Compound  Functional  Remark  Reaction energy for separately adsorbed reactants and products [eV]
the reaction AlH(N(CH3)3)* → AlH* + N(CH3)3* on Mo(110)  rev-vdW-DF2  this method puts whole depositions too far uphill  0.44